Q: What does PET-OMAD-S (machine-learned potential) give for Mg2SeTe [R-3m]?
A: The G_Hill is 34.99 GPa, the VRH Young's modulus is 86.37 GPa, the second-order elastic constant C11 is 97.38 GPa, the second-order elastic constant C12 is 30.67 GPa, the second-order elastic constant C13 is 33.21 GPa and the second-order elastic constant C33 is 98.92 GPa.

Q: What does MACE-MPA-0 (machine-learned potential) give for Hg1 Ni4 Sb1 [C2/m, monoclinic]?
A: The G_Hill is 24.35 GPa, the VRH Young's modulus is 68.85 GPa, the Hill-averaged Poisson ratio is 0.414, the vL (polycrystal) is 3.888 km s⁻¹, the transverse wave speed cT in a polycrystalline solid is 1.491 km s⁻¹ and the Debye characteristic temperature from elastic data is 208.5 K.

Q: What does PBEsol give for Ag1 Te1 Tl1 [P-6m2, hexagonal]?
A: The G_Hill is 11.86 GPa, the VRH Young's modulus is 32.08 GPa, the ΔE relative to Pnma is 41.36 meV atom⁻¹, the Hill-averaged Poisson ratio is 0.353, the vL (polycrystal) is 2.489 km s⁻¹ and the transverse wave speed cT in a polycrystalline solid is 1.187 km s⁻¹.

Q: What does SevenNet-0 (machine-learned potential) give for C1 Mg2 O1 Sc6 [Fm-3m, cubic]?
A: The G_Hill is 30.76 GPa, the VRH Young's modulus is 84.11 GPa, the second-order elastic constant C11 is 178.2 GPa, the second-order elastic constant C12 is 69.14 GPa, the second-order elastic constant C44 is 20.56 GPa and the Hill-averaged Poisson ratio is 0.367.

Task: estimate the MACE-MPA-0 (machine-learned potential) result for Al2 Ba1 Ga2 O8 Sr1 [P-3, trigonal].
Answer: G_Hill 42.26 GPa, VRH Young's modulus 109.7 GPa, max. Γ phonon freq. (computed cell) 864.4 cm-1, Hill-averaged Poisson ratio 0.298, vL (polycrystal) 5.745 km s⁻¹ and transverse wave speed cT in a polycrystalline solid 3.084 km s⁻¹

Q: What does PET-OMat-S (machine-learned potential) give for Al1 As2 Ga1 In2 Sb2 [Pm, monoclinic]?
A: The G_Hill is 25.82 GPa, the VRH Young's modulus is 65.50 GPa, the Hill-averaged Poisson ratio is 0.268, the Vickers hardness (empirical model) is 3.900 GPa, the vL (polycrystal) is 4.027 km s⁻¹ and the transverse wave speed cT in a polycrystalline solid is 2.267 km s⁻¹.

Q: What does PBEsol give for Br2 Cl1 Cs3 H3 Rb3 [Cm, monoclinic]?
A: The G_Hill is 6.34 GPa, the VRH Young's modulus is 16.00 GPa, the max. Γ phonon freq. (computed cell) is 538.6 cm-1, the ΔE_mix vs. R3m CsRbHCl and R3m CsRbHBr is 1.273 meV atom⁻¹, the Hill-averaged Poisson ratio is 0.263 and the vL (polycrystal) is 2.419 km s⁻¹.

Task: estimate the PBEsol result for Al1 As2 Ga3 In1 Sb3 [Cm, monoclinic].
Answer: G_Hill 31.00 GPa, VRH Young's modulus 78.28 GPa, max. Γ phonon freq. (computed cell) 321.2 cm-1, ΔE_mix vs. Cm Ga4AlAs2Sb3 and Cm In4AlAs2Sb3 10.10 meV atom⁻¹, Hill-averaged Poisson ratio 0.262 and Vickers hardness (empirical model) 4.682 GPa

Task: estimate the MACE-MPA-0 (machine-learned potential) result for Hf1 Lu2 Mg1 O6 [R-3, rhombohedral].
Answer: G_Hill 70.42 GPa, VRH Young's modulus 174.7 GPa, second-order elastic constant C11 319.8 GPa, second-order elastic constant C12 116.1 GPa, second-order elastic constant C13 34.51 GPa and second-order elastic constant C33 131.2 GPa

Q: What does PBEsol give for GeSSe [I212121]?
A: The G_Hill is 12.61 GPa, the VRH Young's modulus is 31.16 GPa, the Hill-averaged Poisson ratio is 0.236, the vL (polycrystal) is 3.007 km s⁻¹ and the transverse wave speed cT in a polycrystalline solid is 1.768 km s⁻¹.

Q: What does MACE-MPA-0 (machine-learned potential) give for Ag4 Au1 [Immm, orthorhombic]?
A: The G_Hill is 26.53 GPa, the VRH Young's modulus is 72.43 GPa, the Hill-averaged Poisson ratio is 0.365, the vL (polycrystal) is 3.281 km s⁻¹, the transverse wave speed cT in a polycrystalline solid is 1.512 km s⁻¹ and the Debye characteristic temperature from elastic data is 193.6 K.

Q: What does PET-OMat-S (machine-learned potential) give for Lu2 Ni2 Te1 [P-6m2, hexagonal]?
A: The G_Hill is 28.68 GPa, the VRH Young's modulus is 77.31 GPa, the second-order elastic constant C11 is 119.0 GPa, the second-order elastic constant C12 is 79.37 GPa, the second-order elastic constant C13 is 58.55 GPa and the second-order elastic constant C33 is 131.1 GPa.

Task: estimate the PBEsol result for TlIn4I5 [Immm].
Answer: G_Hill 7.29 GPa, VRH Young's modulus 19.26 GPa, Hill-averaged Poisson ratio 0.322, vL (polycrystal) 2.257 km s⁻¹, transverse wave speed cT in a polycrystalline solid 1.158 km s⁻¹ and Debye characteristic temperature from elastic data 113.2 K

Task: estimate the PET-OMat-S+D3(BJ) (machine-learned potential) result for Hg1 Mg2 Se5 Zn2 [R3m, rhombohedral].
Answer: G_Hill 17.05 GPa, VRH Young's modulus 46.21 GPa, second-order elastic constant C11 80.02 GPa, second-order elastic constant C12 39.00 GPa, second-order elastic constant C13 37.02 GPa and second-order elastic constant C33 91.98 GPa

Q: What does vdW-DF-cx give for As1 Na1 Se2 [R-3m, rhombohedral]?
A: The G_Hill is 26.33 GPa, the VRH Young's modulus is 65.00 GPa, the second-order elastic constant C11 is 88.33 GPa, the second-order elastic constant C12 is 21.17 GPa and the second-order elastic constant C13 is 23.45 GPa.

Q: What does PET-OMAD-S (machine-learned potential) give for Ca2NBr [R-3m]?
A: The G_Hill is 38.79 GPa, the VRH Young's modulus is 95.04 GPa, the max. Γ phonon freq. (computed cell) is 447.4 cm-1, the Hill-averaged Poisson ratio is 0.225, the vL (polycrystal) is 5.470 km s⁻¹ and the transverse wave speed cT in a polycrystalline solid is 3.258 km s⁻¹.

Q: What does SevenNet-l3i5 (machine-learned potential) give for Mo2 Ta1 Ti1 [Pmmm, orthorhombic]?
A: The G_Hill is 37.17 GPa, the VRH Young's modulus is 104.8 GPa, the Hill-averaged Poisson ratio is 0.409, the vL (polycrystal) is 4.779 km s⁻¹, the transverse wave speed cT in a polycrystalline solid is 1.874 km s⁻¹ and the Debye characteristic temperature from elastic data is 248.4 K.

Q: What does PET-OMat-S (machine-learned potential) give for Cu2 Ir2 Ni1 [C2/m, monoclinic]?
A: The G_Hill is 101.3 GPa, the VRH Young's modulus is 262.9 GPa, the Hill-averaged Poisson ratio is 0.298, the vL (polycrystal) is 4.916 km s⁻¹, the transverse wave speed cT in a polycrystalline solid is 2.638 km s⁻¹ and the Debye characteristic temperature from elastic data is 372.9 K.

Q: What does MACE-MPA-0 (machine-learned potential) give for C6 Mo1 Si4 W1 [P3m1, trigonal]?
A: The G_Hill is 110.9 GPa, the VRH Young's modulus is 277.4 GPa, the second-order elastic constant C11 is 341.8 GPa, the second-order elastic constant C12 is 95.89 GPa, the second-order elastic constant C13 is 105.5 GPa and the second-order elastic constant C33 is 372.2 GPa.

Task: estimate the PET-OMat-S (machine-learned potential) result for As1 Eu2 P3 Rh4 [Amm2, orthorhombic].
Answer: G_Hill 48.74 GPa, VRH Young's modulus 121.7 GPa, Hill-averaged Poisson ratio 0.248, vL (polycrystal) 4.106 km s⁻¹, transverse wave speed cT in a polycrystalline solid 2.376 km s⁻¹ and Debye characteristic temperature from elastic data 305.4 K

Task: estimate the SevenNet-l3i5 (machine-learned potential) result for CsSrCO3F [P-6m2].
Answer: G_Hill 19.56 GPa, VRH Young's modulus 50.96 GPa, second-order elastic constant C11 73.05 GPa, second-order elastic constant C12 31.14 GPa, second-order elastic constant C13 25.96 GPa and second-order elastic constant C33 74.65 GPa

Q: What does PET-OMAD-S (machine-learned potential) give for Al4 In3 Sb7 [R3m, rhombohedral]?
A: The G_Hill is 24.43 GPa, the VRH Young's modulus is 62.17 GPa, the second-order elastic constant C11 is 81.90 GPa, the second-order elastic constant C12 is 27.93 GPa, the second-order elastic constant C13 is 25.14 GPa and the second-order elastic constant C33 is 90.00 GPa.

Q: What does PET-OMAD-S (machine-learned potential) give for Si1 Ti1 Zn1 [Cmcm, orthorhombic]?
A: The G_Hill is 47.08 GPa, the VRH Young's modulus is 124.3 GPa, the Hill-averaged Poisson ratio is 0.320, the vL (polycrystal) is 5.723 km s⁻¹, the transverse wave speed cT in a polycrystalline solid is 2.943 km s⁻¹ and the Debye characteristic temperature from elastic data is 403.4 K.

Task: estimate the PET-OMAD-S (machine-learned potential) result for Lu3 O12 W1 Y3 [R3, rhombohedral].
Answer: G_Hill 63.91 GPa, VRH Young's modulus 165.6 GPa, max. Γ phonon freq. (computed cell) 780.1 cm-1, ΔE_mix vs. R-3 Y6WO12 and R-3 Lu6WO12 7.270 meV atom⁻¹, Hill-averaged Poisson ratio 0.296 and vL (polycrystal) 5.321 km s⁻¹